Computed values

Crystal	Case	Functional	Remark	ZPE [eV]
gaseous ScH(iPr)2	name: hydridodiisopropylscandium	ωB97X-D3(BJ)	-	5.132
gaseous Hf(OMe)4(OMe2)⁺	doublet, rearranged, cation of: (dimethyl ether)tetramethoxohafnium	ωB97X-D3(BJ)	-	6.757
gaseous Zr(OMe)4(PH3)	name: tetramethoxo(phosphine)zirconium	ωB97X-D3(BJ)	-	5.240
gaseous ScCl3(PMe3)⁺	doublet, cation of: trichloro(trimethylphosphine)scandium	ωB97X-D3(BJ)	-	3.227
gaseous SeH(NiPr2)⁺	doublet, cation of: (diisopropylamido)hydridoselenium	ωB97X-D3(BJ)	the ion is at best metastable	5.577
gaseous Sc(allyl)3⁻	doublet, anion of: tris(allyl)scandium	ωB97X-D3(BJ)	-	5.547
gaseous MnCp(CO)(SMe2)	name: carbonyl(cyclopentadienyl)(dimethyl sulfide)manganese	ωB97X-D3(BJ)	-	4.670
gaseous LaH(tBu)2	name: bis(tert-butyl)hydridolanthanum	ωB97X-D3(BJ)	-	6.604
gaseous PMe2(NEtMe)⁺	doublet, cation of: (ethylmethylamino)dimethylphosphine	ωB97X-D3(BJ)	-	5.141